First-principles data

Compound  Space group  Theory  Mean atomic volume [Å³/atom]
SrAl4S7  #173  r2SCAN  22.7
Rb4WRe2O12  #5  r2SCAN  20.9